When a neutral Co vacancy in CoCN2 in P63/mmc (32-atom cell) is calculated with r2SCAN+rVV10, the density of states within about 0.4 eV of the Fermi level is 0.285 states/eV per atom.
We ran HSE06 hybrid DFT on an Ag atom occupying an In lattice site (AgIn) (11-fold site) in Pd2In3 in P-3m1, trigonal (1-in-27 replacement) and found that its density of states within about 0.4 eV of the Fermi level is 0.222 states/eV per atom.
When a neutral vacant Pd site (VPd) (site 2 of 5) in Pd14AuBi in P4/mmm, tetragonal (32 atoms/cell) is calculated with DFT (PBEsol), the density of states within about 0.4 eV of the Fermi level is 1.300 states/eV per atom.
When a neutral Zn-on-Mg antisite (12-fold site) in SrMg8Zn4 in C2/m (26-atom cell) is calculated with DFT (PBEsol) (remark: doubtful), the density of states within about 0.4 eV of the Fermi level is 0.380 states/eV per atom.
We ran LAK on a Ge atom occupying a Si lattice site (GeSi) (next to 2 Pd, 2 Si and 4 Ti) in ZrTi2PdSi4 in Pm, monoclinic (x_Ge = 25%) and found that its density of states within about 0.4 eV of the Fermi level is 0.447 states/eV per atom.
We ran HSE03 on Pt substituting for Fe in spinel MnFe2O4 in Fd-3m (1 in 8) and found that its density of states within about 0.4 eV of the Fermi level is 0.032 states/eV per atom, its spin polarisation near the Fermi level is -100 %, its net spin moment of the cell is 54 μB and its largest spin moment on one atom is 4.316 μB.
We ran r2SCAN+SOC on a Si atom occupying a Pd lattice site (SiPd) in CsCl-type PdAl (1-in-16 replacement) and found that its density of states within about 0.4 eV of the Fermi level is 0.278 states/eV per atom.
When a neutral Y-on-Al antisite in Y3PdNiCuAl3 in P3 (27-atom cell) is calculated with r2SCAN+rVV10, the density of states within about 0.4 eV of the Fermi level is 0.607 states/eV per atom.